Computed values

r2SCAN run on (112)-oriented NaPb₂LaSnSe₅ surface (P1) finished: surface energy σ = 0.29 J/m^2
SCAN run on NaLaSn2(P2S6)2 (P1) finished: density ρ = 3.24 g/cm^3
r2SCAN run on AgHg₂AlTe₄ (I4̄) finished: magnetic moment per atom = 0.00 μ_B/atom
Boltzmann equation in r2SCAN, with Si's mass set to 72.6 run on ZnSiN2 (I-42d), temperature: 300, mass of: Si, mass: 72.6 finished: κl,avg (300 K, BTE, r2SCAN, mass of one element modified) = 63.61 W/m-K, largest principal value of the r2SCAN BTE lattice thermal conductivity tensor at 300 K with the mass of one element artificially altered = 70.07 W/m-K, lowest directional κL at 300 K (r2SCAN, phonon BTE, mass of one element altered) = 60.38 W/m-K, ratio of maximum to minimum directional lattice thermal conductivity at 300 K from the Boltzmann transport equation with r2SCAN and an altered atomic mass for one element = 1.16, direction-averaged κL at 300 K without isotope scattering (r2SCAN phonon BTE, modified atomic mass for one element) = 67.91 W/m-K, mean phonon Γ/ω at 300 K (r2SCAN BTE, atomic mass of one species altered) = 0.71 %
r2SCAN+rVV10 run on Cs₂CaP₂O₆ (R3̄m) finished: magnetic moment per atom = 0.00 μ_B/atom
HSE06+D3 run on W₂TeSe₃ (P6̄m2) finished: calculated band gap = 0.99 eV
HSEsol run on YCuZnAs₂ (P3m1) finished: calculated direct gap Eg^dir = 1.19 eV, density ρ = 6.40 g/cm^3, ΔE vs. competing phases = -18 meV/atom
r2SCAN+rVV10 run on (001)-oriented ScGa₂ surface (Cmcm) finished: surface energy σ = 1.28 J/m^2